[r2SCAN+rVV10] monolayer SnSe2 supported on Ta(100) (remark: the sheet didn't stay whole): Wad (unrelaxed) = 7.041 J/m2, interfacial spacing = 1.418 angstrom, contact work function = 3.862 eV, sheet-induced vacuum level shift = 1.462 eV